Simulation summary

Cs₃As₂Cl₉ (P3̄m1) | r2SCAN+rVV10 (on a learned potential's structures, which DFT didn't relax again where its forces were small, with any size correction from that potential's own relaxations) | migration barrier for Cl by vacancies in all three directions: 0.82 eV